Calculated properties

## monoclinic SbAs3Se6 (space group P21/m, #11)
r²SCAN + spin-orbit coupling results
SOC-corrected r2SCAN band gap: 0.62 eV

## orthorhombic Zn2NI (space group Pnma, #62)
r²SCAN shifted to the HSE06 gap results
direct absorption edge (α = 1 μm⁻¹): 3.18 eV
calculated absorption onset energy minus bandgap: 0.25 eV
direct absorption edge (α = 10 μm⁻¹): 4.17 eV
589 nm absorption coefficient due to k-conserving transitions: 0.00 per μm
maximum theoretical PV efficiency for a 0.5-micrometer-thick absorber (direct absorption only): 3.1 %